First-principles data

| Crystal | Symmetry | System | Method | Remark | Result |
|---|---|---|---|---|---|
| hydroxylated monoclinic HfO₂(1̄11) surface (2.3 terminal OH/nm², 2.3 bridging OH/nm²) | - | surface O atom (bonded to H and Hf, and to Ge of the adsorbate; 0.2 Å above the adsorbate-free surface's top heavy atom) beside intact adsorbed GeCl4, coverage 0.76 × 10¹⁴ cm⁻² | r2SCAN on r2SCAN+rVV10 geometries | at best metastable, as a reacted form is lower | Bader charge of O (ground state) -1.28 e; Bader charge of O (with the core hole, counting its charge) -0.86 e |
| reaction Rh(EtCp)(chd)* → Rh(cyclo[CH2CHCHCHCHCH])(EtCp)* + H* on Rh(111) precovered with 7.6 CO per nm² | - | 1.57 nm² cell, chd: 1,3-cyclohexadiene | harmonic transition-state theory on rev-vdW-DF2 | this method missed its lab check on clean surfaces' barriers; any barrier to entering the layer is left out; may be too fast, as any rise to the separated fragments isn't counted | log10 of the reaction probability per collision from the gas (300 °C, if the layer doesn't block it) 0.0 |
| InP(100)-(2×2), ending in P dimers with one H each | - | band of the bend of PH bonded to two In and P (the lower in wavenumber of 2 such; 4 modes per cell), 1.4 nm² cell | rev-vdW-DF2 | not checked against measurements | infrared intensity (per cell, field normal to the surface) 0.0 km/mol |
| reaction Co(iPr-dad)2* → Co(iPr-dad)* + iPr-dad* on Co/Si-terminated CoSi2(110) | - | iPr-dad: 1,4-diisopropyl-1,4-diazabutadiene | rev-vdW-DF2 | this method puts whole depositions too far uphill | reaction energy (each species adsorbed separately) -4.06 eV |
| individual F atom on an uncovered NiAl(110) substrate | - | - | r2SCAN+rVV10 | not checked against measurements | adsorption energy from the free atom (negative if bound) -4.657 eV |
| C-type yttrium oxide | - | aluminum–nitrogen complex (Al_Y–N_O), charge +2, spin 1/2, on the Y site with 6 O at a mean 2.28 Å, about C1 symmetry, nucleus: O with 1 N at 1.39 Å and 3 Y at 2.27 to 2.54 Å, 1.39 Å from the atom with the most spin | hybrid DFT (HSE06) | - | isotropic ¹⁷O hyperfine coupling a -18.1 MHz; axial ¹⁷O hyperfine coupling b (A∥ = a + 2b) -32.4 MHz; quadrupole coupling eQVzz/h of ¹⁷O -11.4 MHz; field-gradient asymmetry η 0.50; net spin on the atom (in its Voronoi cell) 0.175 electrons; net s spin on the atom (in its PAW sphere) 0.003 electrons |
| SiHCl₂/CoSi(100) (Co/Si termination, Cp precoverage 1.9 nm⁻²) | - | supercell area of 1.56 nm² | RPBE//rev-vdW-DF2 | the same calculation in rev-vdW-DF2 missed its lab check on clean surfaces; the clean surface's cell may differ in width | change in adsorption energy from the clean surface (positive if weaker) 0.01 eV |
| rutile SnO2 | P42/mnm | Ga on Sn's site next to Ga on Sn's site, charge -1, spin 1/2, about Cs symmetry, nucleus: Ga with 6 O at 1.94 to 2.17 Å, part of the defect, 2.17 Å from the atom with the most spin | PBEsol on HSE06 geometries | - | quadrupole coupling eQVzz/h of ⁶⁹Ga 9.11 MHz; net spin on the atom (in its Voronoi cell) -0.006 electrons |
| protolysis MoO₂I₂ + (CH₃)₂NNH₂ → MoO₂(CH₃N(CH₃)NH)I + HI (gas phase) | - | - | ωB97X-D3(BJ) | - | reaction entropy at 298 K and 1 bar -32.4 J/(mol K); zero-point contribution to the reaction enthalpy -12.5 kJ/mol |
| single added water, H₂O or 2OH, in amorphous Ga–Zn–O (Ga:Zn = 1:2 at.) | - | at a site beside a void where it rests at charge 0 as two hydroxyls, with O bonded to Ga at 1.98 Å, Zn at 2.06 Å, Zn at 2.11 Å, and O bonded to Zn at 2.03 Å, Zn at 2.08 Å, Zn at 2.09 Å | DFT (r2SCAN) | a learned potential made the glass; not checked against measurements, and a related check on crystals missed; one site in one model | energy as two hydroxyls less that as the whole molecule -0.51 eV |
| amorphous InGaZnO₄ surface model (OH coverage = 6.9 nm⁻²) | - | band of the antisymmetric Si-O stretch of O bonded to Ga and Si (mixed with the Ga-O stretch of O bonded to Ga and Si; one mode per cell) at the reacting site after the step O-H* + O-SiH2(NHtBu)* → (O)2SiH2* + tBuNH2 (earlier: SiH2(NHtBu)2 binds at O-H and loses NHtBu as tBuNH2), 1.2 nm² surface cell | DFT-PBEsol | not checked against measurements; one small patch, and a learned potential made the glass; the product may have lower forms | infrared intensity (per cell, field normal to the surface) 3.1 km/mol |
| amorphous indium gallium oxide with an atomic In:Ga ratio of 1:5 | - | In atom (neighbours O at 2.16, 2.17, 2.22 and 2.23 Å; nearest metal Ga at 3.14 Å; 4.79 Å from the defect) with the most spin in its sphere at an O vacancy holding one H (charge 0; as H on metal; the missing O was bonded to 1 In and 2 Ga; nearest metals Ga at 1.9 Å, In at 2.2 Å, Ga at 2.3 Å, Ga at 3.1 Å and Ga at 3.5 Å) | DFT (r2SCAN) | not checked against measurements; a learned potential made the glass; this method's Ga and In couplings were 30 to 70% too small in two measured radicals; the isotropic part lacks core polarization; this form is never the stable one in HSE06 | isotropic ¹¹⁵In hyperfine coupling 3716 MHz; principal ¹¹⁵In hyperfine value (smallest in size) 3640 MHz; principal ¹¹⁵In hyperfine value (middle in size) 3641 MHz; principal ¹¹⁵In hyperfine value (largest in size) 3868 MHz |